Calculated properties

formula; space group; system; method; remark; result
Ga3Co4Ta; I4/mmm; (100) face, slab thickness = 6.1 Å; HSE06; doubtful; vacuum work function 4.54 eV
ordered Ga0.75Al0.25As0.75Sb0.25; R3m; P at the As position (site 2 of 3), sublattice concentration 1/12; r2SCAN; -; "lattice constant a 4.085 Å; c-axis lattice parameter 40.06 Å; mean dopant–neighbour distance over the 4 closest atoms 2.422 Å; relative change in volume per atom -0.713 %"